Computed values

bare β-Ga2O3(010), surface Ga atom (bonded to 3 O, and to N of the adsorbate; 0.1 Å above the adsorbate-free surface's top heavy atom) beside reacted SiH(NMe2)3 (split into C4H12N2Si (on Ga and O), H (on Ga) and C2H6N (on Ga)), coverage 0.73 per nm² by r2SCAN ΔSCF on r2SCAN+rVV10 geometries (remark: its lab check passed, but had no case like this; the surface is metastable, as it has a lower form; its calibration, in a metal, may not carry over; other products may be lower) => binding energy E_b of the gallium 2p3/2 level with respect to the vacuum level of the surface without adsorbates (calibrated to one measured line) 1122.74 eV